Computed values

| Compound | Symmetry | System | Theory | Result |
|---|---|---|---|---|
| Pb₇SnSe₈ | Fm-3m | +1% biaxial strain in the (001) plane, other dimensions held | r²SCAN-L | E_strain 2.334 meV per atom; mean in-plane normal stress in the tension-positive convention 1.282 GPa |
| TlSeS | P21/c | at 3 GPa | HSE12s | calculated minimum direct energy gap 1.336 eV |